First-principles data

When tetragonal MgIr2Si2 (space group #139) is calculated with r2SCAN, the average Bader charge of Mg is 1.61 e, the average Bader charge of Ir is -2.64 e and the average Bader charge of Si is 1.84 e. When Ba3Ir4In4 (space group I-43m) is calculated with r2SCAN, the average Bader volume of Ba is 27.7 Å^3, the average Bader volume of Ir is 25.0 Å^3 and the average Bader volume of In is 25.4 Å^3. When orthorhombic Mg2NbIr3 (space group #65) is calculated with r2SCAN, the CIELAB lightness L* is 76, the a* is 1, the yellowness (b*) is -1 and the chroma (C*_ab) is 2. We ran r2SCAN on Hf3PdAu2Al3 (space group P-62m) and found that its heat of formation is -0.7 eV per atom. We ran r2SCAN on CaMgZnF6 (space group P-31c) and found that its electron mass m* in the basal (ab) plane is 0.56 m_0 and its electron mass parallel to the c-axis is 0.60 m_0. When orthorhombic CaMnPa2O8 (space group #65) is calculated with r2SCAN, the heat of formation is -3.2 eV per atom. We ran r²SCAN+U on monoclinic Mn2FeO4 (space group #12) and found that its heat of formation is -1.9 eV per atom. We ran r2SCAN on Y6RhAl2 (space group P-62m) and found that its shear modulus is 25.7 GPa, its Young's modulus (Y) is 67.1 GPa, its negative ratio of transverse to axial strain is 0.31, its calculated density is 4.74 g/cm³, its incompressibility K is 57.4 GPa and its A_U is 0.37. When VRh6Al (space group P4/mmm) is calculated with r2SCAN, the 400–700 nm absorption cross section per volume of a sphere in water in the small-particle limit is 7.3 μm²/μm³ and the 700–1350 nm absorption cross section per volume of a sphere in water in the small-particle limit is 2.0 μm²/μm³. When trigonal FeGaIrO6 (space group #163) is calculated with r²SCAN+U, the VB1–VB2 splitting in the spin channel of the VBM is 0.00 eV. We ran r2SCAN on tetragonal Ti3Au4Al (space group #139) and found that its nearest-neighbour bond length d(Au–Al) is 2.73 Å and its nearest-neighbour bond length d(Ti–Au) is 2.73 Å. When Ac3Cu2CmO8 (space group P4mm) is calculated with r2SCAN, the nearest-neighbour bond length d(Cu–O) is 2.02 Å, the d_NN(Cm–O) is 2.34 Å and the nearest-neighbour bond length d(Ac–O) is 2.44 Å.